First-principles data

## amorphous GaZnO_x (Ga/Zn = 1/2), O atom (bonded to 1 Ga and 2 Zn at 1.84 to 1.96 Å), defect-free quenched configuration #7
r²SCAN with semicore states results
remark: such values missed their lab check; a learned potential made the glass
¹⁷O quadrupole coupling constant (C_Q): -5.26 MHz